Q: What does ωB97M-V//ωB97X-D3(BJ) give for gaseous P(NH2)(NHtBu)2 (name: aminobis(tert-butylamino)phosphine)?
A: The cation relaxation energy (E_relaxed − E_neutral geometry) is -1.06 eV.

Task: estimate the ωB97M-V//ωB97X-D3(BJ) result for gaseous PtMe2(PMe3) (name: dimethyl(trimethylphosphine)platinum).
Answer: cation relaxation energy (E_relaxed − E_neutral geometry) -0.63 eV and anion relaxation energy (E_relaxed − E_neutral geometry) -0.22 eV

Task: estimate the ωB97M-V//ωB97X-D3(BJ) result for gaseous La(NH2)(NMe2)2 (name: amidobis(dimethylamido)lanthanum).
Answer: cation relaxation energy (E_relaxed − E_neutral geometry) -0.67 eV and anion relaxation energy (E_relaxed − E_neutral geometry) -0.09 eV

Task: estimate the ωB97M-V//ωB97X-D3(BJ) result for gaseous NbPhCl4 (name: tetrachloro(phenyl)niobium).
Answer: cation relaxation energy (E_relaxed − E_neutral geometry) -0.51 eV and anion relaxation energy (E_relaxed − E_neutral geometry) -0.38 eV

Q: What does ωB97M-V//ωB97X-D3(BJ) give for gaseous Pt(MeCp)HMe2 (name: hydridodimethyl(methylcyclopentadienyl)platinum)?
A: The positive-ion energy change on relaxing from the neutral's geometry (ion undergoes rearrangement) is -1.00 eV.

Q: What does ωB97M-V//ωB97X-D3(BJ) give for gaseous La(NMe2)2(OH) (name: bis(dimethylamido)(hydroxo)lanthanum)?
A: The cation relaxation energy (E_relaxed − E_neutral geometry) is -0.75 eV and the anion relaxation energy (E_relaxed − E_neutral geometry) is -0.13 eV.

Q: What does ωB97M-V//ωB97X-D3(BJ) give for gaseous CrCp(CO)2(NO) (name: dicarbonyl(cyclopentadienyl)(nitrosyl)chromium) (remark: spin-contaminated)?
A: The cation relaxation energy (E_relaxed − E_neutral geometry) is -0.39 eV.

Task: estimate the ωB97M-V//ωB97X-D3(BJ) result for gaseous PdF(hfac) (name: fluoro(hexafluoroacetylacetonato)palladium).
Answer: cation relaxation energy (E_relaxed − E_neutral geometry) -0.34 eV and anion relaxation energy (E_relaxed − E_neutral geometry) -0.67 eV